Simulation summary

| compound | space group | method | remark | formation energy from the elements [eV per atom] | lab value |
|---|---|---|---|---|---|
| wurtzite cadmium sulfide | - | PBEsol | - | -0.6 | formation enthalpy -162 kJ/mol (α (hexagonal), 298 K) |
| CaZn2O3 | I4/mmm | PBEsol | - | -1.9 | - |
| Hf3TaC4 | Pm-3m | TPSS | doubtful: it includes the strain energy of another functional's geometry | -1.0 | - |
| ordered Cd0.75Hg0.25S | No. 215 | PET-OMAD-S (machine-learned potential) | - | -0.5 | - |
| MoTaC2 | No. 187 | LDA | - | -0.3 | - |
| D022 titanium trialuminide | - | revPBE | doubtful: it includes the strain energy of another functional's geometry | -0.4 | formation enthalpy -34 kcal/mol |
| Ir2PtRh | No. 123 | PET-OMat-S (machine-learned potential) | - | 0.2 | - |
| Mg3Be | P63/mmc | r²SCAN+D4 | doubtful: it includes the strain energy of another functional's geometry | 0.2 | - |